Simulation summary

* rhombohedral Co3Al3Si [R-3m]: r2SCAN meta-GGA CIELAB a* (+ red, − green) 2
* Ru5Al4Ge [P4/mmm]: r2SCAN meta-GGA CIELAB a* (+ red, − green) 4
* tetragonal LaSbSe [P4/nmm]: r2SCAN+rVV10 CIELAB a* (+ red, − green) -2, yellowness (b*) 3, C* 4